First-principles data

formula	space group	case	functional	Q_Bader(Re), q = +3 [e]	Q_Bader(Re), q = +2 [e]	Q_Bader(Re), q = +1 [e]	Q_Bader(Re), q = 0 [e]
inverse spinel dizinc stannate	P4_122	rhenium-on-tin substitution	DFT (r2SCAN)	3.03	2.79	2.55	2.23